DFT results

Al/Sc-terminated Al3Sc(111) with one Al atom 2.5 Å below the surface replaced by Zr by rev-vdW-DF2 => vertical offset of Zr above the highest atoms of the clean substrate -2.39 angstrom, off-center displacement of Zr 0.12 angstrom, distance from the zirconium atom to its nearest aluminum neighbor 2.88 angstrom, distance from the zirconium atom to its nearest scandium neighbor 2.94 angstrom, Bader net atomic charge Q(Zr) 0.40 e, max. host atom displacement 0.20 angstrom
polar orthorhombic (Pca21) HfO2 with Eu on 6.25% of the cation sites and compensating vacancies on 1.56% of the O sites, stress-free, one quasi-random Hf30Eu2O63 cell, single domain, axis 1 the long one and 3 along the polarization as counted from fluorite by r2SCAN+rVV10 (remark: not checked against measurements) => elastic stiffness constant C44 92 GPa, elastic stiffness constant C55 86 GPa, elastic stiffness constant C66 124 GPa
amorphous InGaZnO4 (cooled at 3 K/ps), O atom (neighbours Ga at 1.82 Å (which has 4 O), Ga at 1.89 Å (4 O), In at 2.24 Å (6 O); 1.53 Å from the defect) at an O vacancy (charge +2; the missing O was bonded to 2 Ga and 1 Zn; nearest metals Ga at 1.9 Å, Ga at 2.0 Å, Zn at 2.7 Å, Zn at 2.8 Å and Zn at 3.2 Å), 1 eV broadening, energy scale calibrated to ZnO's measured peak by r2SCAN with half a core hole (remark: such values missed their lab check; a learned potential made the glass) => O K-edge XANES onset energy at σ = 0.25 Mb 532.42 eV, spectral centroid E_c of the oxygen K-edge absorption in the range 528 to 548 eV 538.93 eV, oxygen K-edge absorption peak energy (1st of 4 peaks) 534.6 eV, photon energy of O K-edge absorption peak 2 of 4 537.0 eV, O K-edge XAS peak energy E_peak (3rd of 4) 539.4 eV, energy of the 4th of 4 peaks in the oxygen K-edge X-ray absorption spectrum 547.3 eV
α-AlF3(01-12) with one added AlF3 unit, reaction Al* + 3 F* + Hacac(g) → AlF2(acac)(g) + HF(g) at the added Al atom (originally bonded to 5 F), 1.92 nm² cell by r2SCAN+rVV10 (remark: this method missed its lab check on which materials etch) => overall reaction energy per atom removed 2.32 eV